Computed values

formula & space group & system & theory & remark & E_form [eV per atom] & expt. \\
\hline
ordered Co3Al2.5Ga1.5 & Pm & ordering with Pm symmetry, 50% of pairs unlike & DFT-PBEsol & - & -0.44 & - \\
Rb3SbTe4 & I-43m & - & MACE-MPA-0 (machine-learned potential) & - & -0.71 & - \\
PbSi5Se8 & C2/m & - & PET-MAD-S 1.6 (machine-learned potential) & doubtful: it includes the strain energy of another functional's geometry & -0.15 & - \\
Sc2OsNi & P4/mmm & - & hybrid DFT (HSE06) & - & -0.57 & - \\
Cu7Sb & Fm-3m & - & DFT (r2SCAN) & - & 0.10 & - \\
SbGaO3 & R3m & - & vdW-DF-cx & doubtful: it includes the strain energy of another functional's geometry & -1.63 & - \\
Ca2AgSbS4 & Imma & ordering with Imma symmetry, 62% of pairs unlike & WC & doubtful: it includes the strain energy of another functional's geometry & -1.27 & - \\
LaAlCl6 & C2 & - & DFT-PBEsol & doubtful: it includes the strain energy of another functional's geometry & -2.06 & - \\
RbMnSe2 & C2/c & - & DFT (r2SCAN) & doubtful: it includes the strain energy of another functional's geometry & -1.01 & - \\
Mn2Se3 & P21/m & - & DFT-PBEsol & - & -0.43 & - \\
CCl3F3Si & C2/m & - & r2SCAN+D3(BJ) & - & -1.59 & - \\
WTaSi4C6 & P3m1 & - & DFT (r2SCAN) & - & -0.01 & - \\
SnS & P21/m & - & RPA@r2SCAN & - & -0.57 & SnS (Pnma): formation enthalpy -100 kJ/mol (298 K) \\
Na2BrI & P4/mmm & - & SevenNet-l3i5 (machine-learned potential) & - & -1.49 & - \\
InAl2B2As5 & R3m & - & N12 & - & 0.08 & - \\
CoCu3Al & I4mm & - & DFT-PBEsol & - & 0.01 & - \\